| compound | symmetry | system | theory | density of states within about 0.2 eV of the Fermi energy [states/eV per atom] |
|---|---|---|---|---|
| PoSe3 | Im-3m | (001) facet, 17.6 Å thick | HSE | 0.474 |